Q: What does ωB97M-V without VV10//ωB97X-D3(BJ) give for gaseous GaH2Br (name: bromodihydridogallium)?
A: The dipole moment is 1.89 D.

Q: What does r2SCAN meta-GGA give for an O atom (bonded to 1 In, 1 Ga and 1 Zn; 3.33 Å from the defect) at an O vacancy holding two H (charge 0; as two H on metals; the missing O was bonded to 1 In, 1 Ga and 1 Zn; nearest metals Zn at 2.6 Å, In at 2.6 Å, Ga at 2.7 Å, Zn at 2.9 Å and Zn at 3.2 Å) in low-density amorphous InGaZnO4 (5.53 g/cm³) (remark: not checked against measurements; a learned potential made the glass; with the core hole its sign may differ)?
A: The initial-state O 1s binding-energy shift (relative to its element's mean in the defect-free film) is -0.18 eV and the initial-state O 1s binding-energy shift (relative to the same atom without the defect) is -0.46 eV.